Calculated properties

GGA-PBEsol gives MoP2 [Cmc21] an E$_{form}$ of -0.6 eV atom⁻¹.

GGA-PBE predicts that orthorhombic Si$_5$CGe$_4$ [Imm2] (remark: doubtful: it includes the strain energy of another functional's geometry) has an E$_{form}$ of 0.2 eV atom⁻¹.

GGA-PBEsol gives rhombohedral HfGeSi$_4$N$_8$ [R3m] (remark: doubtful: it includes the strain energy of another functional's geometry) an E$_{form}$ of -0.9 eV atom⁻¹.

r²SCAN gives CeNiAs [P63/mmc] (remark: doubtful: it includes the strain energy of another functional's geometry) an E$_{form}$ of -1.1 eV atom⁻¹.

r²SCAN gives rhombohedral Ca$_4$Si$_6$BC [R3] (remark: doubtful: it includes the strain energy of another functional's geometry) an E$_{form}$ of -0.2 eV atom⁻¹.

PET-OMAD-S (machine-learned potential) gives monoclinic Hf$_6$C$_5$ [C2/m] an E$_{form}$ of -1.0 eV atom⁻¹.

PBE+D3 gives rhombohedral ordered AlP$_{0.75}$As$_{0.25}$ [R3m] (remark: doubtful: it includes the strain energy of another functional's geometry) an E$_{form}$ of -0.6 eV atom⁻¹.

PBE+D4 predicts that a two-dimensional structure of monoclinic ordered LaCI$_{0.5}$Br$_{0.5}$ [Cm] (1 monolayer) (remark: doubtful: it includes the strain energy of another functional's geometry) has an E$_{form}$ of -1.2 eV atom⁻¹.

PET-MAD-S 1.6 (machine-learned potential) predicts that tetragonal LaYSi [I4/mmm] has an E$_{form}$ of -0.6 eV atom⁻¹.

rev-vdW-DF2 predicts that monoclinic Hf$_2$W$_2$N$_5$ [C2/m] (remark: doubtful: it includes the strain energy of another functional's geometry) has an E$_{form}$ of -1.3 eV atom⁻¹.

GGA-PBE gives rhombohedral Ca$_2$F$_3$Cl [R3m] an E$_{form}$ of -3.6 eV atom⁻¹.

PBE+D3(BJ) predicts that monoclinic HfSnS$_2$Se$_2$ [P2/m] has an E$_{form}$ of -0.9 eV atom⁻¹.

GGA-PBE gives rhombohedral Sr$_2$Ir$_3$O$_8$ [R-3m] (remark: doubtful: it includes the strain energy of another functional's geometry) an E$_{form}$ of -1.5 eV atom⁻¹.

GGA-PBE gives tetragonal NbP [I4$_1$md] an E$_{form}$ of -1.0 eV atom⁻¹.

GGA-PBEsol predicts that tetragonal MgCrO$_4$ [I4$_1$/amd] has an E$_{form}$ of -2.1 eV atom⁻¹. When MgCrO4 (phase not stated) is measured, the formation enthalpy is -318.3 kcal/mol.

GGA-PBEsol predicts that ZrRuP [Pnma] has an E$_{form}$ of -1.2 eV atom⁻¹.

PBE+D3(BJ) gives a sheet of TaSnSe4 [P2/m] (1 layer) an E$_{form}$ of -0.4 eV atom⁻¹.

GGA-PBE gives ZrSiGe2O8 [P2/m] an E$_{form}$ of -2.1 eV atom⁻¹.

GGA-PBE gives Ni2SiGe [Pmc21] (remark: doubtful: it includes the strain energy of another functional's geometry) an E$_{form}$ of -0.3 eV atom⁻¹.

GGA-PBE gives PdPtSi [Pm] (remark: doubtful: it includes the strain energy of another functional's geometry) an E$_{form}$ of -0.7 eV atom⁻¹.

PET-MAD-S 1.6 (machine-learned potential) predicts that trigonal ordered Mg$_{0.5}$Zn$_{0.5}$Se [P3m1] has an E$_{form}$ of -1.2 eV atom⁻¹.

WC predicts that K4HgP2 [R-3m] (remark: doubtful: it includes the strain energy of another functional's geometry) has an E$_{form}$ of -0.4 eV atom⁻¹.

r²SCAN+rVV10 gives monoclinic Hf$_2$ZrSTeSe$_4$ [Cm] (remark: doubtful: it includes the strain energy of another functional's geometry) an E$_{form}$ of -1.5 eV atom⁻¹.

GGA-PBE predicts that In3Ga5P6AsSb [Cm] has an E$_{form}$ of -0.3 eV atom⁻¹.

PBE+D3(BJ) predicts that monoclinic WMo$_2$VSO$_7$ [Cm] has an E$_{form}$ of -1.8 eV atom⁻¹.

PET-MAD-S 1.6 (machine-learned potential) predicts that trigonal MgHgZnS$_3$ [P3m1] has an E$_{form}$ of -0.9 eV atom⁻¹.

WC gives ReCoP [Pnma] (remark: doubtful: it includes the strain energy of another functional's geometry) an E$_{form}$ of -0.4 eV atom⁻¹.

GGA-PBE predicts that CsCl-type RuAl (remark: doubtful: it includes the strain energy of another functional's geometry) has an E$_{form}$ of -0.6 eV atom⁻¹. In the lab, it shows a formation enthalpy of -120 kJ/mol.

optB86b-vdW predicts that TiCrC2 [R-3m] (remark: doubtful: it includes the strain energy of another functional's geometry) has an E$_{form}$ of -0.4 eV atom⁻¹.

GGA-PBEsol gives a two-dimensional structure of ordered In$_{0.5}$Al$_{0.25}$Ga$_{0.25}$Se an E$_{form}$ of -0.5 eV atom⁻¹.

PET-OMat-S (machine-learned potential) gives orthorhombic Ni$_6$CuAu$_5$ [Pmm2] an E$_{form}$ of 0.2 eV atom⁻¹.

GGA-PBE gives tetragonal HfZr$_2$N$_3$ [I4/mmm] (remark: doubtful: it includes the strain energy of another functional's geometry) an E$_{form}$ of -1.9 eV atom⁻¹.